Computed values

Calculations on CH₃CH₂I(ads) → C₂H₅(ads) + I(ads) on Ru(0001) at a PhEt precoverage of 1.3 nm⁻² (1.59 nm² cell, PhEt: ethylbenzene) with rev-vdW-DF2 yield a C-I distance in the transition state (breaking bond) of 2.72 Å, a magnitude of the transition state's imaginary frequency (rigid slab) of 301 cm-1, a net Bader charge on the adsorbate in the transition state of -0.18 e and a zero-point correction to the forward barrier of -0.10 eV.